First-principles data

[PBEsol] HfPtPdCu [I-4m2], +1.6% biaxial strain in the (001) plane: average DOS within approximately ±0.2 eV of the Fermi level = 0.369 states/eV per atom, ⟨v_F⟩ = 5.518 10⁵ m/s, average of the two in-plane principal stresses (tension taken as positive) = 3.957 GPa
[PBEsol] Be2ZnCdTe4 [Pc] (remark: without LO-TO splitting): highest optical phonon frequency at Γ = 467 cm-1
[PBEsol] Zn4BeSeTe4 [Imm2], under biaxial strain of +1.5% in the (001) plane: total (electronic + ionic) dielectric constant = 11.3
[PBEsol+D3] Al3NP2 [P-4m2], +3% strain along the [001] axis, no transverse cell relaxation: calculated direct band gap = 0.217 eV
[SevenNet-0 (machine-learned potential)] NaCsO2Cl [Cm] (remark: doubtful: it relaxed to a cell whose proportions differ from the given one's by over 8%): lowest ω_opt(Γ) (< 0 if imaginary) = 65.79 cm-1
[r2SCAN] Pd2Pt [Cmcm], -4.5% strain along the [001] axis, no transverse cell relaxation: average DOS within approximately ±0.2 eV of the Fermi level = 1.672 states/eV per atom, energy relative to the unstrained structure = 25.87 meV atom⁻¹, uniaxial stress (tension positive) = -13.16 GPa
[LDA] BaCa2O3 [Immm], on the lattice of BaSr2O3: lowest ω_opt(Γ) (< 0 if imaginary) = -164.8 cm-1
[PBEsol] Mo2AlKO8 [P-3m1]: formation energy from the elements = -2.30 eV/atom
[MACE-MPA-0 (machine-learned potential)] AlLiMg2Se4 [Cm]: lowest ω_opt(Γ) (< 0 if imaginary) = 51.10 cm-1
[SevenNet-l3i5 (machine-learned potential)] ZnCoHf [Cmcm] (remark: without LO-TO splitting): highest optical phonon frequency at Γ = 251 cm-1
[PBEsol+SOC] SnAg4Sb [P4/mmm], under biaxial strain of +0.5% in the (110) plane: average DOS within approximately ±0.2 eV of the Fermi level = 0.331 states/eV per atom
[r2SCAN] CrW2 [C2/m], on the lattice of VW2: ⟨d_NN⟩ = 2.668 Å, ⟨d_NN⟩ (Cr site, 8-fold coordination) = 2.677 Å
[PBEsol] Mo4W5 [P-3m1], on the lattice of Ta4W5 (remark: without LO-TO splitting): highest optical phonon frequency at Γ = 229 cm-1
[r2SCAN] MgBaN4 [C2]: cell volume per atom = 15.4 Å³ per atom
[r2SCAN] Al2SrO4 [C2], under biaxial strain of +1.5% in the (010) plane: largest Sr–ligand distance in the first coordination shell = 2.726 Å, (010) out-of-plane strain = -1.347 %
[TASK] CsGaPH [P3m1]: electron effective mass m* = 0.18 m0
[HSE06] LaAcRb2Se4 [P2/m], same cell size and shape as K2AcLaSe4: calculated direct band gap = 3.124 eV
[r2SCAN] PdRb2F3Br [Amm2] (remark: doubtful): electron effective mass m* = 1.56 m0
[PBEsol] CuZrGe [P-62m]: room-temperature resistivity = 122.8 μΩ·cm
[PBEsol] SrAl2S4 [I422]: total (electronic + ionic) dielectric constant = 9.4
[PBEsol] ordered Ti0.75Hf0.25 [Amm2], same cell size and shape as Ti3Nb: average DOS within approximately ±0.2 eV of the Fermi level = 1.225 states/eV per atom, ⟨v_F⟩ = 2.742 10⁵ m/s, Drude plasma energy ħω_p averaged over directions = 4.200 eV, orientationally averaged ρλ figure of merit = 9.285 10⁻¹⁶ Ω m²
[PBEsol] Cr2MnSe4 [P-1]: θ_D from the mean sound velocity = 303.1 K
[HSE06] SrPdSn2Si [I4mm]: lowest ω_opt(Γ) (< 0 if imaginary) = 91.21 cm-1
[AM05] Pb5SnPt6 [R32], under biaxial strain of -0.75% in the (0001) plane: average DOS within approximately ±0.4 eV of the Fermi level = 0.454 states/eV per atom